Computed values

According to DFT-PBEsol, the band of the umbrella of CH3 bonded to C (mixed with the bend of CH bonded to two C and O; 5 modes per cell) at the reacting site after the step O-SiMe3* + [AlMe2(OiPr)]2 → O-Al2Me3(OiPr)2* + SiMe4 (earlier: SiMe3(NMe2) binds at O-H and loses NMe2 as HNMe2) on (101)-oriented alpha-cristobalite SiO$_{2}$ with 4.9 Q3 Si-OH surface sites per nm² (1.6 nm² cell) (remark: such values missed their lab check in r2SCAN+rVV10; the product may have lower forms) has an intensity-weighted mean harmonic frequency of 1339 cm-1.
According to r2SCAN+rVV10, a gain peak (mostly the scissor of NH2 bonded to Ge) in the infrared difference spectrum (after less before, reacting groups only, field normal to the surface, 20 cm-1 line width) of the step NH3(g) → NH2* + H* (at neighbouring atoms of two dimers in one row (bare Ge and bare Ge)) on bare silicon (001) surface with a 2×1 reconstruction (2.4 nm² cell) (remark: the product may have lower forms) has a harmonic vibrational wavenumber ν̃ of 1554 cm-1.